With DFT (r2SCAN), we obtain for FeCo2Sn (P4/mmm) (+1.6% biaxial strain in the (001) plane, other dimensions held) a DOS near E_F (about ±0.2 eV) of 0.212 states/eV per atom, a Fermi-surface average of v_F of 7.191 10⁵ m/s, a spin polarization around the Fermi energy of 36.15 %, a largest on-site spin moment of 3.188 μ_B, a ΔE vs. the undeformed cell of 7.416 meV atom⁻¹ and an average in-plane normal stress (+ tensile, − compressive) of 5.606 GPa.
With hybrid DFT (HSE06), we obtain for lanthanum scandium indium oxide (La4Sc3InO12) (P-1, triclinic) a calculated lowest direct bandgap of 6.141 eV.
With DFT (r2SCAN), we obtain for GaSr2BaO4F (I4/mcm, tetragonal) a ΔH_f of -3.08 eV/atom.
With PBEsol+D3, we obtain for potassium carbodiimide (I4/mmm, tetragonal) a ΔH_f of -0.64 eV/atom.